Simulation summary

compound, space group, case, functional, remark, result, experimental value
CuCoP, F-43m, -, r2SCAN meta-GGA, "doubtful: a missing or small moment may come from starting with too little spin, or none", density of states within about 0.2 eV of the Fermi energy 0.774 states/eV per atom; average band velocity magnitude at EF 4.668 10⁵ m/s, -
TiS, P-6m2, -, DFT (PBEsol), -, density of states within about 0.2 eV of the Fermi energy 0.189 states/eV per atom; average band velocity magnitude at EF 2.224 10⁵ m/s, -
SrMg4Ge3, "P4/mmm, tetragonal", -, SCAN, -, density of states within about 0.2 eV of the Fermi energy 0.126 states/eV per atom, -
tetrataenite (NiFe), -, "ε_[100] = +3%, uniaxial", DFT-LDA, -, density of states within about 0.2 eV of the Fermi energy 0.777 states/eV per atom; average band velocity magnitude at EF 3.697 10⁵ m/s; spin polarization P close to the Fermi level -8.25 %; largest atomic spin magnetic moment 2.334 Bohr magnetons; uniaxial tensile stress (negative in compression) 8.450 GPa, "unstrained Fe0.5Ni0.5 (alloy, Fm-3m): ordered moment 2.6 μB (for Fe, neutron diffraction and magnetometry)"
HfZrPb, "P4/nmm, tetragonal", fixed HfZrSn cell, r2SCAN+SOC, -, density of states within about 0.2 eV of the Fermi energy 0.653 states/eV per atom, -
Fe2Co, "I4/mmm, tetragonal", P = 12 GPa, AM05, -, density of states within about 0.2 eV of the Fermi energy 0.627 states/eV per atom; average band velocity magnitude at EF 4.171 10⁵ m/s; spin polarization P close to the Fermi level -36.68 %; largest atomic spin magnetic moment 2.496 Bohr magnetons, -
Ta4NiCo, "I422, tetragonal", -, revTPSS, -, density of states within about 0.2 eV of the Fermi energy 0.941 states/eV per atom, -
ZnSbS, "Pmn21, orthorhombic", -, DFT (PBEsol), -, density of states within about 0.2 eV of the Fermi energy 0.145 states/eV per atom; ħω_p (directional average) 3.706 eV; direction-averaged resistivity scaling figure of merit (ρ0λ) 36.34 10⁻¹⁶ Ω m², -
HfCu2In, "Fm-3m, cubic", -, BLYP, -, density of states within about 0.2 eV of the Fermi energy 0.358 states/eV per atom; average band velocity magnitude at EF 6.817 10⁵ m/s, -
Nb2Cr3Co, R-3m, -, HSE03, -, density of states within about 0.2 eV of the Fermi energy 0.870 states/eV per atom, -
VCo3Al2, "P4/mmm, tetragonal", "ε_[001] = +1.2%, uniaxial", DFT (PBEsol), -, density of states within about 0.2 eV of the Fermi energy 0.739 states/eV per atom; spin polarization P close to the Fermi level 55.01 %; largest atomic spin magnetic moment 0.694 Bohr magnetons; E_strained − E_unstrained 0.902 meV/atom; uniaxial tensile stress (negative in compression) 1.931 GPa, -
Hf2GaC, "R-3m, rhombohedral", "ε_[11-20] = +1.5%, uniaxial", DFT (PBEsol), -, density of states within about 0.2 eV of the Fermi energy 0.284 states/eV per atom; average band velocity magnitude at EF 6.262 10⁵ m/s; E_strained − E_unstrained 2.745 meV/atom; uniaxial tensile stress (negative in compression) 3.731 GPa, -
hexagonal Pt2Si, -, -, PBEsol+SOC, -, density of states within about 0.2 eV of the Fermi energy 0.216 states/eV per atom, -
WCu2, "I4/mmm, tetragonal", fixed TaCu2 cell, BEEF-vdW, -, density of states within about 0.2 eV of the Fermi energy 0.589 states/eV per atom; average band velocity magnitude at EF 4.993 10⁵ m/s, -
Ti2TaGe3, "Pmmm, orthorhombic", -, r2SCAN-L, -, density of states within about 0.2 eV of the Fermi energy 0.725 states/eV per atom, -
Ba2Li, "I4/mcm, tetragonal", -, OFR2, -, density of states within about 0.2 eV of the Fermi energy 1.490 states/eV per atom, -
TiCoSi, P-62m, "+2.4% uniaxial strain along [11-20], other dimensions held", DFT (PBEsol), -, density of states within about 0.2 eV of the Fermi energy 0.774 states/eV per atom; E_strained − E_unstrained 7.376 meV/atom; uniaxial tensile stress (negative in compression) 7.452 GPa, -
Sr2TiGaN, "P4/mmm, tetragonal", -, optB88-vdW, -, density of states within about 0.2 eV of the Fermi energy 0.579 states/eV per atom; spin polarization P close to the Fermi level 46.51 %; largest atomic spin magnetic moment 0.809 Bohr magnetons, -
Zr2CSb, "P63/mmc, hexagonal", -, WC, -, density of states within about 0.2 eV of the Fermi energy 0.523 states/eV per atom, -
Hf2O, "P-3m1, trigonal", fixed Ti2O cell, DFT (PBEsol), -, density of states within about 0.2 eV of the Fermi energy 0.225 states/eV per atom; average band velocity magnitude at EF 6.289 10⁵ m/s, -
ScRhPt2, "P4/mmm, tetragonal", fixed ScRhAu2 cell, HSE06 hybrid DFT, -, density of states within about 0.2 eV of the Fermi energy 0.727 states/eV per atom; average band velocity magnitude at EF 4.784 10⁵ m/s, -
TaAgAl2, "P4/mmm, tetragonal", -, r2SCAN meta-GGA, -, density of states within about 0.2 eV of the Fermi energy 0.243 states/eV per atom; average band velocity magnitude at EF 6.306 10⁵ m/s; ħω_p (directional average) 4.400 eV; unscreened plasma energy in the basal plane 4.547 eV; direction-averaged resistivity scaling figure of merit (ρ0λ) 18.35 10⁻¹⁶ Ω m²; resistivity–mean free path product in the basal plane 17.05 10⁻¹⁶ Ω m², -
ZrPtZn2, "Cmcm, orthorhombic", -, rSCAN, -, density of states within about 0.2 eV of the Fermi energy 0.312 states/eV per atom, -
VMo3N4, "P-6m2, hexagonal", sheared by +3.6% between the [0001] and [1-100] axes, SOGGA11, -, density of states within about 0.2 eV of the Fermi energy 0.370 states/eV per atom, -